* CH$_2$CHC(O)CHCHCCH adsorbed on the Mo (110) facet: RPBE//rev-vdW-DF2 (remark: the same calculation in rev-vdW-DF2 missed its lab check on binding energies) harmonic free energy of adsorption at 10 Pa and 200 °C -3.27 eV, harmonic free energy of adsorption at 10 Pa and 300 °C -2.91 eV, harmonic free energy of adsorption at 10 Pa and 400 °C -2.55 eV